First-principles data

[rev-vdW-DF2] 1T-PtSSe, two-dimensional crystal, thickness of 3 layers (remark: doubtful): average DOS within approximately ±0.2 eV of the Fermi level = 0.150 states/eV per atom
[MACE-MPA-0 (machine-learned potential)] ordered Hf0.5Zr0.5NbO4 in I-42m, tetragonal: highest Γ-point phonon frequency of the simulation cell = 675.0 cm^-1, mixing energy relative to ZrNbO4 and HfNbO4 in the P-4m2 structure = 0.986 meV/atom
[PET-OMat-S (machine-learned potential)] ordered Zr0.5Ti0.5Si0.75Ge0.25 in P1, triclinic, Sb_Si (site 2 of 3), sublattice concentration 1/12: substitution energy E_sub = 1.35 eV
[HSE] SnNbVS6 in Cm, monoclinic: largest atomic spin magnetic moment = 1.457 μ_B
[GGA-PBE] PbFCl in P6_3/mmc, hexagonal, (11-20)-oriented surface, 6.4 Å slab: EA = 2.87 eV
[LDA] chalcopyrite CuAlSe2, Si_Al, sublattice concentration 1/8: lattice parameter a = 5.517 Å, c-axis length = 10.95 Å, average nearest-neighbor distance at the 4-coordinate dopant site = 2.441 Å, atomic volume change ΔΩ/Ω0 = 0.481 %
[LDA] ordered W0.25Mo0.75Te0.25SSe0.75 in Pm, monoclinic: orientationally averaged effective hole mass (harmonic average) = 0.998 m₀
[GGA-PBE] Ga3SbTe6, two-dimensional crystal (remark: doubtful): ionization potential (IP) = 4.85 eV
[GGA-PBEsol] orthorhombic LiMgN, neutral V_Mg, 24 atoms/cell: mean radial shift ⟨Δr⟩ of the defect's first neighbours (negative if inward) = -0.010 Å, maximum host-atom displacement = 2.271 Å
[PBE+D2] ZnPTe3 in C2/m, monoclinic, two-dimensional crystal, thickness of 2 layers: ionization potential (IP) = 4.76 eV
[GGA-PBE] SrPd2Ge2 in I4/mmm, tetragonal, (100)-oriented surface, 8.7 Å slab: E_vac − EF = 3.80 eV
[GGA-PBE] ordered LiGa0.5Al0.5O2 in C222_1, orthorhombic (remark: doubtful: it includes the strain energy of another functional's geometry): E_form = -2.29 eV atom⁻¹
[GGA-PBEsol] ordered GaSe0.75S0.25, two-dimensional crystal: lattice parameter a = 3.713 Å, cell length b = 6.428 Å, out-of-plane distance between the outermost atoms = 4.852 Å
[r2SCAN+rVV10] Ag3Au3In2 in Pmm2 (remark: doubtful: it includes the strain energy of another functional's geometry): E_form = -0.02 eV atom⁻¹
[GGA-PBE] InCu2Sb in P-6m2, hexagonal, (11-20)-oriented surface, 6.3 Å slab: calculated band gap Eg = 0.00 eV
[PBE+D3(BJ)] PTeAsSe2 in Cm, sheet, 1 layer: cleavage energy = 0.51 J/m²
[PET-OMAD-S+D3(BJ) (machine-learned potential)] Na2Cu4S3 in C2/m, monoclinic, neutral Cu_Na (13-fold site), 36-atom supercell, referenced to the pure elements: energy of formation = 2.48 eV
[r²SCAN] rosiaite-type CaSb2O6, (11-20)-oriented surface, 5.3 Å slab: EA = 5.29 eV
[SCAN] vacancy-ordered double perovskite Rb2PdCl6, (111)-oriented surface, 22.7 Å slab: EA = 5.47 eV
[PBE+D3(BJ)] 1T-HfS2 in P-3m1: E_form = -1.70 eV atom⁻¹
[GGA-PBE] TaNbSe5 in P2/m, monoclinic (remark: doubtful: it includes the strain energy of another functional's geometry): E_form = -0.40 eV atom⁻¹
[GGA-PBE] ReFe3 in P6_3/mmc, hexagonal, (0001)-oriented surface, 8.0 Å slab (remark: doubtful): E_vac − EF = 5.13 eV
[B3LYP] 2H-SnS2 in P-3m1, trigonal, two-dimensional crystal, thickness of 3 layers: calculated band gap Eg = 2.65 eV [experimental value: SnS2 (P-3m1): band gap = 2.27 eV (monolayer)]
[MACE-MPA-0 (machine-learned potential)] Mg6TeSeO12 in R-3, rhombohedral: elastic stiffness constant C44 = 74.62 GPa, highest Γ-point phonon frequency of the simulation cell = 748.5 cm^-1, mixing energy relative to Mg3TeO6 and Mg3SeO6 in the R-3 structure = 7.159 meV/atom, isotropic Poisson ratio (VRH) = 0.271, longitudinal acoustic velocity (polycrystalline average) = 7.424 km/s, polycrystalline shear wave velocity = 4.162 km/s